Simulation summary

the reaction NH3* → NH2* + H* on Mo(110) precovered with 1.7 C6H6 per nm², 1.75 nm² cell by harmonic transition-state theory on r²SCAN+rVV10//rev-vdW-DF2 (remark: the same calculation in rev-vdW-DF2 missed its lab check on clean surfaces' barriers; any barrier to entering the layer is left out) → log10 of the reactive uptake coefficient at 300 °C, excluding site blocking by the layer -0.3
CH3OH(ads) → CH2OH(ads) + H(ads) on Ru(0001) at a PhEt precoverage of 1.3 nm⁻², 1.59 nm² cell, PhEt: ethylbenzene by harmonic transition-state theory on RPBE//rev-vdW-DF2 (remark: any barrier to entering the layer is left out) → log10 of the reactive uptake coefficient at 300 °C, excluding site blocking by the layer -13.5
reaction Rh(acac)(cod)* → Rh(CH3C(O)CHC(CH2)O)(cod)* + H* on Rh(111) precovered with 1.3 acac per nm², 1.57 nm² cell, acac: acetylacetonate, cod: 1,5-cyclooctadiene by harmonic transition-state theory on optB88-vdW//rev-vdW-DF2 (remark: the same calculation in rev-vdW-DF2 missed its lab check on clean surfaces' barriers; any barrier to entering the layer is left out; may be too fast, as any rise to the separated fragments isn't counted) → log10 of the reactive uptake coefficient at 300 °C, excluding site blocking by the layer 0.0
CH3CH(CH3)OH* → CH3CH(CH3)O* + H* on Ir(111) already carrying 11.6 × 10¹⁴ F adatoms/cm², 1.03 nm² surface supercell by harmonic transition-state theory on rev-vdW-DF2 (remark: this method missed its lab check on clean surfaces' barriers; any barrier to entering the layer is left out; may be too fast, as any rise to the separated fragments isn't counted) → log10 of the reactive uptake coefficient at 300 °C, excluding site blocking by the layer 0.0
reaction Si2H6* → 2 SiH3* on Si-terminated C54-TiSi2(111) precovered with 4.4 CH3CH(CH3)O per nm², 1.36 nm² surface supercell by harmonic transition-state theory on rev-vdW-DF2 (remark: this method missed its lab check on clean surfaces' barriers; the layer has a lower arrangement that the search missed; the surface itself rearranges; counts from the reactant's rearranged layer; the top may be too high, as its layer is in a higher form than the reactant's; the search may have missed a lower arrangement of the layer; only an estimate, as no saddle converged) → log10 of the reactive uptake coefficient at 300 °C, excluding site blocking by the layer -14.7
reaction Al(acac)I2* → AlI2* + acac* on Al-terminated θ-CuAl2(001), acac: acetylacetonate by harmonic transition-state theory on rev-vdW-DF2 (remark: this method missed its lab check on barriers; DFT didn't follow the whole path) → common logarithm of the reaction probability per molecule striking the surface from the gas at 300 °C 0.0
splitting of surface-bound MoF5 into adsorbed MoF4 and one fluorine adatom on the silicon-terminated (112) face of tetragonal MoSi2 precovered with 7.3 hydrogen atoms per square nanometer, 1.24 nm² surface supercell by harmonic transition-state theory on RPBE//rev-vdW-DF2 (remark: the layer rearranges into a higher form than its reference, and a lower one may exist; no saddle, as the path falls straight to the products; may be too fast, as any rise to the separated fragments isn't counted; further bonds break past the saddle) → log10 of the reactive uptake coefficient at 300 °C, excluding site blocking by the layer -0.2